| formula | symmetry | system | method | remark | result |
|---|---|---|---|---|---|
| gaseous GeOCl2 | - | name: dichlorooxogermanium | ωB97M-V//ωB97X-D3(BJ) | - | energy change of the cation on relaxation from the neutral geometry -0.51 eV; negative-ion energy change on relaxing from the neutral's geometry -1.53 eV |
| C-type Y2O3 | - | Y vacancy, charge 0, spin 1/2, on the Y site with 6 O at a mean 2.28 Å, about C2 symmetry, nucleus: Y with 6 O at 2.19 to 2.61 Å, 2.61 Å from the atom with the most spin, mean of 2 alike | DD-PBE0 on HSE06 geometries | the isotropic part lacks core polarization | ⁸⁹Y isotropic hyperfine coupling constant 1.35 MHz; ⁸⁹Y dipolar hyperfine coupling constant T (A∥ = A_iso + 2T) -0.21 MHz |
| bare TiN(100) | - | reaction [C2H3O2]* + Ru(tmm)(CO)3 → [C2H3O2]Ru(tmm)(CO)2* + CO (Ru(tmm)(CO)3 = tricarbonyl(trimethylenemethane)ruthenium) at a full inhibitor layer of acetic acid (bound by AcOH → C2H3O2* + ½ H2; 5.6 per nm²), 1.78 nm² cell, gas at 10 Pa | transition-state theory on optB88-vdW//r2SCAN+rVV10 | not checked against measurements; from a constrained structure, not a true saddle; the final products' energy is unknown; with estimated vibrations | lg(r_net / s⁻¹) per site, competing pathways excluded, T = 150 °C -44.9; lg(r_net / s⁻¹) per site, competing pathways excluded, T = 250 °C -36.7; lg(r_net / s⁻¹) per site, competing pathways excluded, T = 350 °C -31.2 |
| polar orthorhombic (Pca21) Hf0.5Zr0.5O2 | - | (101) thin film under -1% biaxial strain, one quasirandom Hf16Zr16O64 supercell | r2SCAN+rVV10 | not checked against measurements | average clamped static dielectric constant 22.2; static relative permittivity εr along the film normal at constant strain 22.2; ⟨ε∞⟩ 4.90; εaa(0) at fixed strain, a being the long axis 19.7; clamped static relative permittivity along b 23.4; static dielectric constant along the polar c axis at fixed strain 23.4 |
| rutile SnO2 | P42/mnm | As on O's site, in the growth that favours it most, with chemical potentials relative to the elements of -0.01 eV for As and -2.73 eV for O | r2SCAN with HSE06 band edges | a lower state may be missing; not checked against measurements | formation energy in the +1 charge state with the Fermi level at the valence band maximum 2.08 eV; formation energy in the 0 charge state with the Fermi level at the valence band maximum 4.72 eV |
| O adatom on a bare Cu(110) slab | - | coverage of 0.93 nm⁻² | rev-vdW-DF2 | - | shortest bond length between an O atom of the adsorbate and an Cu atom of the surface 2.03 Å |
| gaseous Ga2(C2H7N2)2(Me)4 in the saturated vapor over solid Ga2(C2H7N2)2(Me)4 (C2H7N2 has SMILES CN(C)[NH-]) | - | molecular crystal, sp. gr. P-1, Z(primitive) = 1 | rev-vdW-DF2 | this method missed its lab check on differences between like compounds; melting and decomposition are ignored; this method overstates metal-organics' vapor pressures, on average over tenfold; this functional's sublimation energies depend on the pseudopotentials | gas-phase mole fraction at the 1 Torr saturation temperature 1 |
| ZnS | F-43m, No. 216 | antiphase domain boundary on (110), after in-plane rigid-body translation from the ideal structure, free electron concentration 10×10²⁰ cm⁻³ | r²SCAN | not checked against measurements | fault energy per unit area 940 mJ/m² |
| V_Ga–3H near the a-HfO2/a-InGa3Zn2O8 interface | - | a-InGa3Zn2O8 side of interface 1, d = 3.0 Å | HSE | one site in one model | total spin moment in charge state +3 1 Bohr magnetons; highest Hirshfeld atomic spin density, on O, q = +3 0.48 Bohr magnetons |
| interstitial H atom near the interface of Al2O3 with Al0.25Ga0.75N(0001) | - | 5.0 Å into the Al0.25Ga0.75N from interface 2, the N face, (000-1), of Al0.25Ga0.75N against Al2O3, bonded to 1 Ga + 1 N at charge +1, bonded to 1 Al + 2 Ga at charge -1 | r²SCAN | one site in one model; a metastable level in HSE06; the same calculation in HSE06 missed its lab check | energy of the 0/-1 transition level relative to the valence-band edge of Al0.25Ga0.75N 1.53 eV |
| aqueous equilibrium [In(H2O)6]³⁺ + P2O7⁴⁻ ⇌ [In(HP2O7)(OH)(H2O)3]⁻ + 2 H2O | - | ligand, in any protonation state: pyrophosphate | ωB97M-V/SMD//B3LYP-D4 with no outer waters | this method missed its lab check; the method's mean absolute error on like measurements is 8.1 log units | log K for binding at 25 °C 41.8; standard-state reaction Gibbs free energy (25 °C) -238.8 kJ/mol |
| nickel interstitial in hydrogenated silicon nitride glass (SiN:H), 20 at.% hydrogen | - | q = +3, average of the lowest-energy sites of the cells | r²SCAN | this method missed its lab check; the glass is a bond-switching model; charge or spin leaves the guest in some cells; the guest binds to a flaw of the glass in some cells | dNN of Ni 1.71 Å |
| bare, unpassivated (110) NiAl | - | surface Ni atom (bonded to 6 Al and 4 Ni, and to O of the adsorbate; 0.2 Å below the adsorbate-free surface's top heavy atom; one of 2 alike) beside reacted O2 (split into 2 × O (on Al and Ni)), surface coverage 1.08 nm⁻² | r2SCAN on r2SCAN+rVV10 geometries | other products may be lower | Bader effective charge of nickel in the ground state -1.19 e; Bader charge on Ni in the core-hole state, including the charge of the hole -0.57 e |
| RhCl3 adsorbed on Al/Rh-terminated RhAl(110) | - | - | rev-vdW-DF2 | this method missed its lab check; some starts fell apart, so it may be short-lived | ΔE_ads (negative for stable adsorption) -4.64 eV; reaction energy of formation from solid rhodium, gaseous HCl and gaseous H2 -1.98 eV |
| the gas-phase dissociative electron attachment e⁻ + SiCl3I → SiCl2I + Cl⁻ | - | - | B2GP-PLYP-D3(BJ)//ωB97X-D3(BJ) | not checked against measurements | thermodynamic threshold (T = 0 K) 0.95 eV |
| Si at the coincidence interface of Mo(110) with Si-terminated 3C-SiC(111) | - | one impurity atom per 0.84 nm², near-coincidence match of 6:5 surface cells, in-plane rotation 19.5°, misfit accommodated by straining SiC 2.3% and 0.2% | r²SCAN | this method missed its lab check; an idealized interface, with no sites tried inside the SiC | change in Griffith work of interfacial separation per solute atom (Rice-Wang, negative if embrittling), solute on the molybdenum fracture surface -1.09 eV; change in work of separation per area for cleavage that leaves the solute on molybdenum -0.21 J/m² |
| native copper oxide modeled as Cu2O(100) with 5.6 bridging OH nm⁻² | - | HfCl4 adsorbed on a full inhibitor layer of bis(dimethylamino)dimethylsilane (bound by SiMe2(NMe2)2 + H* → SiC4H12N* + C2H7N; 1.4 per nm²), A = 1.43 nm² per cell | rev-vdW-DF2//r2SCAN+rVV10 | not checked against measurements | ΔE_ads for the molecularly adsorbed state (negative = stable) -1.21 eV |
| breaking of the silicon–silicon bond in Si(SiH3)2(OH)-SiH3 (a molecular model of silicon) by the F⁻ anion with the NH4⁺ cation in water | - | associative mechanism, 3 additional explicit waters, preformed etchant complex at 1 mol/L | PBE0-D3(BJ)/SMD//B3LYP-D4 | this method missed its lab check | Gibbs energy change ΔG for forming the prereaction complex from the separated reactants at 25 °C 13.5 kJ/mol; first transition-state free energy referenced to the reactants at infinite separation (silicon–fluorine bond formation, 25 °C) 54.9 kJ/mol; free-energy difference at 25 °C (first intermediate, an adduct, minus separated reactants) 44.9 kJ/mol; Gibbs free energy of the second intermediate (bond cleaved, new group on the central atom) relative to the separated reactants at 25 °C 69.9 kJ/mol; relative Gibbs energy of the post-reaction complex (25 °C, separated reactants as zero) -46.0 kJ/mol |
| O⁻ + Si(OH)2⁺ ion-pair channel of gas-phase SiO(OH)2 under electron impact | - | - | r2SCAN-D4//ωB97X-D3(BJ) | not checked against measurements | thermodynamic threshold (T = 0 K) 13.18 eV |
| 4H-SiC | P6_3mc, No. 186 | Sb substituting for Si, substitutional site 2b, coordination number 4 with C ligands, mean bond length at the site 1.89 Å | r2SCAN with HSE06 band edges | a further charge may be stable; this method missed its lab check | max. stable charge state q 1 e; lowest stable defect charge state 0.00 e |
| Al0.75Sc0.25N (wurtzite, compensated vacancies, cation sites 4.17% vacant, N sites 4.17% vacant) | - | no applied stress, one SQS realization with cell contents Al34Sc12N46 | r2SCAN+rVV10 | - | cell volume divided by the number of cation sites 22.52 Å³; axial ratio c/a 1.520; mean internal coordinate u 0.4134 |
| amorphous In-Ga-Zn oxide (In:Ga:Zn = 3:1:1) | - | Ga atom (bonded to 4 O; 3.34 Å from the defect) at an O vacancy (charge 0; the missing O was bonded to 2 In and 2 Zn; nearest metals In at 1.7 Å, Zn at 2.1 Å, In at 2.2 Å, Zn at 2.6 Å and Ga at 3.2 Å) | HSE06 on r2SCAN geometries | such values missed their lab check; a learned potential made the glass; the sign means little, as η is near 1 | quadrupole interaction constant C_Q of the ⁷¹Ga nucleus -16.5 MHz |
| gas-phase dissociative electron attachment e⁻ + MeCp → C6H6 (SMILES CC1=CC=C[C]1) + H⁻ | - | parent molecule: methylcyclopentadienyl radical | r2SCAN-D4//ωB97X-D3(BJ) | not checked against measurements | thermodynamic threshold (T = 0 K) 4.01 eV |
| clean Mo(110) surface | - | MoO2Cl2 adsorbed on a full inhibitor layer of aniline (bound by aniline → C6H6N* + ½ H2; 2.6 per nm²), A = 1.54 nm² per cell | transition-state theory on rev-vdW-DF2//r2SCAN+rVV10 | not checked against measurements; the adsorbed precursor is ionized, so this holds only at about one per cell; with estimated vibrations | molecular desorption activation energy from the local Arrhenius slope at 400 °C 0.83 eV; 250 °C rate constant for desorption as the intact molecule, as log10(k/s⁻¹) 8.4; 400 °C rate constant for desorption as the intact molecule, as log10(k/s⁻¹) 10.2; 550 °C rate constant for desorption as the intact molecule, as log10(k/s⁻¹) 11.3 |